hydroxyl-covered monoclinic ZrO$_{2}$($\bar{1}$11) with a bridging OH density of 4.5 × 10¹⁴ cm⁻², surface Zr atom (bonded to 6 O, and to O of the adsorbate; 1.7 Å below the adsorbate-free surface's top heavy atom) beside intact adsorbed EtOH, adsorbate coverage of 0.75 per nm² by r²SCAN+rVV10 (remark: a bond of the surface opens) → d$_{min}$(Zr–O) 2.08 Å, longest Zr-O bond distance 2.24 Å, bond length between surface Zr and adsorbate O 2.23 Å